Cs3Rb3MnCl8 (R-3m) was studied in r²SCAN+U+rVV10, where its electrons per atom (filled shells, Cl 3p) equals 5.8 and its band centre from the valence band top (filled shells, Cl 3p) equals -1.48 eV.
Within r²SCAN+rVV10, C7H7CuINO2 (P21/c) is found to have an electrons per atom (filled shells, C 2p) of 2.5, a band centre from the valence band top (filled shells, C 2p) of -6.61 eV, an electrons per atom (filled shells, O 2p) of 4.4, a band centre from the valence band top (filled shells, O 2p) of -6.06 eV, an electrons per atom (filled shells, I 5p) of 5.5 and a band centre from the valence band top (filled shells, I 5p) of -2.97 eV.
Within r2SCAN meta-GGA, Mg4Zn3Sn (P4/mmm) is found to have an electrons per atom (filled shells, Zn 3d) of 10, a band centre from the Fermi level (filled shells, Zn 3d) of -7.64 eV, an electrons per atom (filled shells, Sn 5s) of 1.8, a band centre from the Fermi level (filled shells, Sn 5s) of -7.61 eV, an electrons per atom (filled shells, Sn 5p) of 4.1 and a band centre from the Fermi level (filled shells, Sn 5p) of -3.09 eV.
InZnRhZr (No. 216) was studied in r2SCAN meta-GGA, where its electrons per atom (filled shells, Zr 4d) equals 3.3, its band centre from the Fermi level (filled shells, Zr 4d) equals -2.12 eV, its electrons per atom (filled shells, Rh 4d) equals 8.4, its band centre from the Fermi level (filled shells, Rh 4d) equals -2.36 eV, its electrons per atom (filled shells, Zn 3d) equals 9.9 and its band centre from the Fermi level (filled shells, Zn 3d) equals -7.70 eV.
Ga6InZn2 (No. 12) was studied in r2SCAN meta-GGA, where its electrons per atom (filled shells, Zn 3d) equals 9.9, its band centre from the Fermi level (filled shells, Zn 3d) equals -7.75 eV, its electrons per atom (filled shells, In 5s) equals 1.4, its band centre from the Fermi level (filled shells, In 5s) equals -4.29 eV, its electrons per atom (filled shells, In 5p) equals 1.6 and its band centre from the Fermi level (filled shells, In 5p) equals -4.13 eV.
PtNi3Ca2As4 (No. 115) was studied in r2SCAN meta-GGA, where its electrons per atom (filled shells, Ni 3d) equals 8.9, its band centre from the Fermi level (filled shells, Ni 3d) equals -2.05 eV, its electrons per atom (filled shells, Pt 5d) equals 9.0, its band centre from the Fermi level (filled shells, Pt 5d) equals -3.81 eV, its electrons per atom (filled shells, As 4s) equals 1.7 and its band centre from the Fermi level (filled shells, As 4s) equals -11.72 eV.
Within r2SCAN meta-GGA, VW3Cr2B4 (Amm2) is found to have an electrons per atom (filled shells, V 3d) of 3.9, a band centre from the Fermi level (filled shells, V 3d) of -2.85 eV, an electrons per atom (filled shells, W 5d) of 4.9, a band centre from the Fermi level (filled shells, W 5d) of -4.22 eV, an electrons per atom (filled shells, Cr 3d) of 5.1 and a band centre from the Fermi level (filled shells, Cr 3d) of -2.66 eV.
Within r2SCAN meta-GGA, NiRh2Te4 (C2/m) is found to have an electrons per atom (filled shells, Ni 3d) of 8.9, a band centre from the Fermi level (filled shells, Ni 3d) of -2.04 eV, an electrons per atom (filled shells, Rh 4d) of 8.4, a band centre from the Fermi level (filled shells, Rh 4d) of -2.82 eV, an electrons per atom (filled shells, Te 5s) of 1.8 and a band centre from the Fermi level (filled shells, Te 5s) of -12.08 eV.
Bi4Sr8OF2 (No. 139) was studied in r²SCAN+rVV10, where its electrons per atom (filled shells, Bi 6s) equals 1.8, its band centre from the valence band top (filled shells, Bi 6s) equals -9.79 eV, its electrons per atom (filled shells, Bi 6p) equals 5.0, its band centre from the valence band top (filled shells, Bi 6p) equals -1.21 eV, its electrons per atom (filled shells, O 2p) equals 5.4 and its band centre from the valence band top (filled shells, O 2p) equals -3.23 eV.
Within r²SCAN+rVV10, ordered Cs0.5Na0.5AgI2 (No. 23) is found to have an electrons per atom (filled shells, Cs 5p) of 6.0, a band centre from the valence band top (filled shells, Cs 5p) of -7.64 eV, an electrons per atom (filled shells, Ag 4d) of 9.9, a band centre from the valence band top (filled shells, Ag 4d) of -3.15 eV, an electrons per atom (filled shells, I 5p) of 5.6 and a band centre from the valence band top (filled shells, I 5p) of -1.76 eV.
La2Pd3InGe4 (P-4m2) was studied in r2SCAN meta-GGA, where its electrons per atom (filled shells, La 5d) equals 2.1, its band centre from the Fermi level (filled shells, La 5d) equals -2.60 eV, its electrons per atom (filled shells, La 4f) equals 0.2, its band centre from the Fermi level (filled shells, La 4f) equals -1.76 eV, its electrons per atom (filled shells, Pd 4d) equals 9.2 and its band centre from the Fermi level (filled shells, Pd 4d) equals -3.61 eV.
SnLa2O2Se3 (No. 62) was studied in r2SCAN meta-GGA, where its electrons per atom (filled shells, La 5d) equals 1.2, its band centre from the valence band top (filled shells, La 5d) equals -2.58 eV, its electrons per atom (filled shells, La 4f) equals 0.2, its band centre from the valence band top (filled shells, La 4f) equals -1.77 eV, its electrons per atom (filled shells, Sn 5s) equals 1.3 and its band centre from the valence band top (filled shells, Sn 5s) equals -7.90 eV.
Within r2SCAN meta-GGA, CuIr3Y4 (No. 123) is found to have an electrons per atom (filled shells, Y 4d) of 2.1, a band centre from the Fermi level (filled shells, Y 4d) of -2.76 eV, an electrons per atom (filled shells, Ir 5d) of 8.1, a band centre from the Fermi level (filled shells, Ir 5d) of -2.59 eV, an electrons per atom (filled shells, Cu 3d) of 9.7 and a band centre from the Fermi level (filled shells, Cu 3d) of -3.20 eV.
Within r²SCAN+U, Mn4Na8O11 (No. 1) is found to have an electrons per atom (filled shells, Mn 3d) of 4.9, a band centre from the valence band top (filled shells, Mn 3d) of -3.70 eV, an electrons per atom (filled shells, O 2p) of 5.1 and a band centre from the valence band top (filled shells, O 2p) of -2.67 eV.
Ir4BaSi4 (No. 87) was studied in r2SCAN meta-GGA, where its electrons per atom (filled shells, Ba 5p) equals 6.0, its band centre from the Fermi level (filled shells, Ba 5p) equals -13.81 eV, its electrons per atom (filled shells, Ir 5d) equals 8.1, its band centre from the Fermi level (filled shells, Ir 5d) equals -3.66 eV, its electrons per atom (filled shells, Si 3p) equals 2.9 and its band centre from the Fermi level (filled shells, Si 3p) equals -4.74 eV.
Within r2SCAN meta-GGA, GaPtNiMg (No. 119) is found to have an electrons per atom (filled shells, Ni 3d) of 9.0, a band centre from the Fermi level (filled shells, Ni 3d) of -1.86 eV, an electrons per atom (filled shells, Pt 5d) of 9.2, a band centre from the Fermi level (filled shells, Pt 5d) of -4.10 eV, an electrons per atom (filled shells, Ga 4s) of 1.3 and a band centre from the Fermi level (filled shells, Ga 4s) of -7.56 eV.
Within r²SCAN+rVV10, CH3N4NaO2 (No. 14) is found to have an electrons per atom (filled shells, H 1s) of 0.4 and a band centre from the valence band top (filled shells, H 1s) of -7.81 eV.
CrTi4C5 (No. 166) was studied in r2SCAN meta-GGA, where its electrons per atom (filled shells, Ti 3d) equals 2.7, its electrons per atom (filled shells, Cr 3d) equals 4.9, its band centre from the Fermi level (filled shells, Cr 3d) equals -3.01 eV, its electrons per atom (filled shells, C 2p) equals 3.3 and its band centre from the Fermi level (filled shells, C 2p) equals -3.42 eV.
Cr2Lu2C3 (No. 12) was studied in r2SCAN meta-GGA, where its electrons per atom (filled shells, Lu 5d) equals 2.1, its electrons per atom (filled shells, Lu 4f) equals 14, its band centre from the Fermi level (filled shells, Lu 4f) equals -4.43 eV, its electrons per atom (filled shells, Cr 3d) equals 5.0, its band centre from the Fermi level (filled shells, Cr 3d) equals -2.82 eV and its electrons per atom (filled shells, C 2p) equals 3.2.
Within r²SCAN+rVV10, ErCo(CN)6·4H2O (No. 63) is found to have an electrons per atom (filled shells, O 2p) of 5.0, a band centre from the valence band top (filled shells, O 2p) of -3.64 eV, an electrons per atom (filled shells, N 2p) of 3.6, a band centre from the valence band top (filled shells, N 2p) of -2.31 eV, an electrons per atom (filled shells, H 1s) of 0.4 and a band centre from the valence band top (filled shells, H 1s) of -6.74 eV.
Within r2SCAN meta-GGA, AlNbTi2C (No. 123) is found to have an electrons per atom (filled shells, Ti 3d) of 2.8, a band centre from the Fermi level (filled shells, Ti 3d) of -2.31 eV, an electrons per atom (filled shells, Nb 4d) of 4.3, a band centre from the Fermi level (filled shells, Nb 4d) of -2.64 eV, an electrons per atom (filled shells, Al 3p) of 2.5 and a band centre from the Fermi level (filled shells, Al 3p) of -2.70 eV.
Within r²SCAN+U, NpCaRb2O4 (No. 10) is found to have an electrons per atom (filled shells, Rb 4p) of 5.9, a band centre from the valence band top (filled shells, Rb 4p) of -11.78 eV, an electrons per atom (filled shells, Np 6d) of 1.5, a band centre from the valence band top (filled shells, Np 6d) of -3.62 eV, an electrons per atom (filled shells, Np 5f) of 3.8 and a band centre from the valence band top (filled shells, Np 5f) of -1.03 eV.
Within r²SCAN+rVV10, PdKRbAs (No. 40) is found to have an electrons per atom (filled shells, As 4s) of 1.7, a band centre from the Fermi level (filled shells, As 4s) of -10.07 eV, an electrons per atom (filled shells, As 4p) of 4.3 and a band centre from the Fermi level (filled shells, As 4p) of -1.77 eV.
AlW4Nb5 (No. 123) was studied in r2SCAN meta-GGA, where its electrons per atom (filled shells, Nb 4d) equals 4.3, its band centre from the Fermi level (filled shells, Nb 4d) equals -2.27 eV, its electrons per atom (filled shells, W 5d) equals 4.9, its band centre from the Fermi level (filled shells, W 5d) equals -2.08 eV, its electrons per atom (filled shells, Al 3p) equals 2.2 and its band centre from the Fermi level (filled shells, Al 3p) equals -2.99 eV.
Rh2CoYB (No. 123) was studied in r2SCAN meta-GGA, where its electrons per atom (filled shells, Y 4d) equals 2.0, its band centre from the Fermi level (filled shells, Y 4d) equals -2.90 eV, its electrons per atom (filled shells, Co 3d) equals 7.8, its band centre from the Fermi level (filled shells, Co 3d) equals -2.06 eV, its electrons per atom (filled shells, Rh 4d) equals 8.3 and its band centre from the Fermi level (filled shells, Rh 4d) equals -2.97 eV.
Within r2SCAN meta-GGA, Ru2SrAsP (No. 107) is found to have an electrons per atom (filled shells, Ru 4d) of 7.5, a band centre from the Fermi level (filled shells, Ru 4d) of -2.74 eV, an electrons per atom (filled shells, As 4s) of 1.6, a band centre from the Fermi level (filled shells, As 4s) of -11.93 eV, an electrons per atom (filled shells, As 4p) of 3.7 and a band centre from the Fermi level (filled shells, As 4p) of -4.23 eV.
Within r2SCAN meta-GGA, GaCo2Y6 (No. 71) is found to have an electrons per atom (filled shells, Y 4d) of 2.1, a band centre from the Fermi level (filled shells, Y 4d) of -1.51 eV, an electrons per atom (filled shells, Co 3d) of 7.9, a band centre from the Fermi level (filled shells, Co 3d) of -1.95 eV, an electrons per atom (filled shells, Ga 4s) of 1.2 and a band centre from the Fermi level (filled shells, Ga 4s) of -6.17 eV.
Bi4In2Sr3 (No. 58) was studied in r²SCAN+rVV10, where its electrons per atom (filled shells, In 5s) equals 1.2, its band centre from the Fermi level (filled shells, In 5s) equals -5.70 eV, its electrons per atom (filled shells, In 5p) equals 1.9, its electrons per atom (filled shells, Bi 6s) equals 1.7, its band centre from the Fermi level (filled shells, Bi 6s) equals -10.74 eV and its electrons per atom (filled shells, Bi 6p) equals 4.2.
Within r2SCAN meta-GGA, ScEuSi2O7 (No. 5) is found to have an electrons per atom (filled shells, Si 3p) of 0.9, a band centre from the valence band top (filled shells, Si 3p) of -4.31 eV, an electrons per atom (filled shells, O 2p) of 5.1 and a band centre from the valence band top (filled shells, O 2p) of -2.65 eV.
Within r2SCAN meta-GGA, Sn2AlY2 (No. 71) is found to have an electrons per atom (filled shells, Y 4d) of 2.1, a band centre from the Fermi level (filled shells, Y 4d) of -1.75 eV, an electrons per atom (filled shells, Al 3p) of 2.2, a band centre from the Fermi level (filled shells, Al 3p) of -3.06 eV, an electrons per atom (filled shells, Sn 5s) of 1.3 and a band centre from the Fermi level (filled shells, Sn 5s) of -7.63 eV.
Within r²SCAN+rVV10, C15H18N2O4S (P-1) is found to have an electrons per atom (filled shells, N 2p) of 3.5, a band centre from the valence band top (filled shells, N 2p) of -4.94 eV, an electrons per atom (filled shells, S 3p) of 3.8 and a band centre from the valence band top (filled shells, S 3p) of -3.49 eV.
AlCo2ZrSc (No. 44) was studied in r2SCAN meta-GGA, where its electrons per atom (filled shells, Al 3p) equals 2.6 and its band centre from the Fermi level (filled shells, Al 3p) equals -2.81 eV.